Compound	Space group	Theory	Formation energy from the elements [eV atom⁻¹]	observed
PaLaBa2O6	Fm-3m	r²SCAN	-3.5	-
Ga9Fe19O40	C2	r2SCAN+U	-1.8	-
Ta2Mg2O5	P-1	r²SCAN	-2.8	-
Fe8MgThB2	P6/mmm	r²SCAN	-0.1	-
MnFe5B3	C2/m	r²SCAN	-0.2	-
BaGdO	P4/nmm	r²SCAN	-2.0	-
Ga3Br5	R3	r2SCAN+rVV10	-0.7	-
Ga2O3	C2/m	r²SCAN	-1.9	Ga2O3 (monoclinic, C2/m): formation enthalpy = -1089.1 kJ/mol (298 K)
Ti2O6Te	P21	r2SCAN+rVV10	-2.6	-
Ta3FeN6	Ia-3	r²SCAN	-1.0	-
thortveitite-type Sc2Ge2O7	-	r²SCAN	-2.8	-
Sn3Sc2N4	P3m1	r2SCAN+rVV10	-1.0	-
ThCr2Si2-type Co2SrP2	-	r²SCAN	-0.8	-
Mo2Hf2N	P4/mmm	r²SCAN	-0.8	-
Mg5SiP2	C2/c	r²SCAN	-0.6	-
GeV3OS4	P2/m	r2SCAN+rVV10	-1.2	-
SnMgY2O6	P21/c	r²SCAN	-3.1	-
Zr3Si2	P4/mbm	r²SCAN	-0.9	formation enthalpy = -92 kcal/mol (tetragonal)
Lu3Sc2Al3O12	Ia-3d	r²SCAN	-3.7	-
MoSe4	Cccm	r2SCAN+rVV10	-0.3	-
MnCaO2	I-42d	r²SCAN	-2.5	-
SnNiLi2	F-43m	r²SCAN	-0.3	-
MoPt2O7	P21/c	GGA-PBEsol	-1.1	-
ScCu3O6	P-3m1	r²SCAN	-1.3	-
Ba2CuCoN2	P21/c	r²SCAN	-0.5	-
Sn3Co2Te3	R-3	r²SCAN	-0.2	-
SnMn2SiO6	I41/acd	r2SCAN+U+rVV10	-2.3	-
Ta4B3	Pmmn	r²SCAN	-0.8	-
MoHgAg2S4	I-42m	r²SCAN	-0.3	-
PbTi2	P63/mmc	r²SCAN	-0.1	-
CoAs	Pnma	r2SCAN+rVV10	-0.2	formation enthalpy = -56.9 kJ/mol
Mo2PdCu	Pmma	r²SCAN	0.0	-